First-principles data

compound, system, method, remark, result
"near-interfacial V_O in an amorphous ZrO₂/Al₂O₃ bilayer, both layers amorphous", "at a depth of 1.8 Å in amorphous ZrO₂ from interface 1, 4-fold coordinated by Zr", HSE06, one site in one model; the glass itself may hold the carrier; a lower structure may be missing; this method missed its lab check, transition level above valence band of amorphous ZrO2 (+2/+1) 4.51 eV; transition level below conduction band of amorphous ZrO2 (+2/+1) 0.55 eV; transition level above valence band of amorphous Al2O3 (+2/+1) 4.56 eV; transition level below conduction band of amorphous Al2O3 (+2/+1) 0.88 eV
polar o-phase of HfO₂ (space group Pca2_1) doped with W at 12.5% of cation sites and charge-balanced by vacancies on 6.25% of cation sites, "at zero stress, single quasirandom Hf₂₆W₄O₆₄ supercell without domain walls, tensor axes: 1 long axis, 3 along P (P = 0 in fluorite)", LDA, not checked against measurements, elastic constant C11 276 GPa; elastic constant C22 316 GPa; elastic constant C33 335 GPa; elastic constant C23 101 GPa; elastic constant C13 82 GPa; elastic constant C12 98 GPa